Calculated properties

Ga1 Hg1 S1 Se1, atomically thin sheet by r2SCAN meta-GGA => DOS within ~0.2 eV of E_F 0.356 states/eV per atom
Ag5 Cu1 Sn2 (Pm, #6), +1.6% biaxial strain in the (001) plane by r2SCAN meta-GGA => DOS within ~0.2 eV of E_F 0.271 states/eV per atom, strain energy per atom 2.701 meV per atom, average of the two in-plane principal stresses (tension taken as positive) 1.468 GPa
Co1 Ni1 Si4 (R-3m, #166), +3% uniaxial strain along [0001], other dimensions held by DFT (PBEsol) => DOS within ~0.2 eV of E_F 0.193 states/eV per atom, strain energy per atom 10.11 meV per atom
C1 Mo1 N1 Ti1 (R3m, #160) by PW91 => DOS within ~0.2 eV of E_F 0.393 states/eV per atom, avg. Fermi velocity v_F 5.148 10⁵ m/s
C3 Hf1 Ta2 (P-3m1, #164) by WC => DOS within ~0.2 eV of E_F 0.273 states/eV per atom
L12 Pt3In (Pm-3m) by r2SCAN meta-GGA => DOS within ~0.2 eV of E_F 0.713 states/eV per atom, avg. Fermi velocity v_F 4.207 10⁵ m/s
C40 TaSi2 (P6422), -2.25% biaxial strain in the (11-20) plane, other dimensions held by DFT (PBEsol) => DOS within ~0.2 eV of E_F 0.317 states/eV per atom, strain energy per atom 25.57 meV per atom, average of the two in-plane principal stresses (tension taken as positive) -13.43 GPa
SrHfRu4Si4 (C2/m), -1.6% biaxial strain in the (010) plane by DFT (PBEsol) => DOS within ~0.2 eV of E_F 0.479 states/eV per atom, strain energy per atom 7.079 meV per atom, average of the two in-plane principal stresses (tension taken as positive) -4.388 GPa
TaW6 (I4/mmm), +0.75% biaxial strain in the (001) plane by WC (remark: doubtful) => DOS within ~0.2 eV of E_F 0.357 states/eV per atom
InGaCuO4 (R3m), -1% uniaxial strain along [0001] by PW91 => DOS within ~0.2 eV of E_F 0.270 states/eV per atom, spin polarization near E_F -89.53 %, max. atomic spin moment m_s 0.604 μ_B
Sc4TiN4P (Cm), -1.5% biaxial strain in the (100) plane by DFT-LDA => DOS within ~0.2 eV of E_F 0.208 states/eV per atom
In2 Li1 Ru1 (Fm-3m, #225) by DFT-LDA => DOS within ~0.2 eV of E_F 0.472 states/eV per atom, avg. Fermi velocity v_F 6.678 10⁵ m/s
Co1 Fe1 Si4 (R-3m, #166) by DFT (PBE) => DOS within ~0.2 eV of E_F 0.588 states/eV per atom
Si2GeC (P-4m2), -0.8% uniaxial strain along [110] by DFT (PBE) => DOS within ~0.2 eV of E_F 0.203 states/eV per atom, avg. Fermi velocity v_F 5.005 10⁵ m/s, strain energy per atom 0.450 meV per atom, uniaxial stress (+ tensile, − compressive) -1.163 GPa
Br3 K2 (R-3c, #167), at 2 GPa by r2SCAN meta-GGA (remark: doubtful) => DOS within ~0.2 eV of E_F 0.677 states/eV per atom
Ga1 Ir2 Sn1 (P-6m2, #187) by r2SCAN meta-GGA (remark: doubtful) => DOS within ~0.2 eV of E_F 0.340 states/eV per atom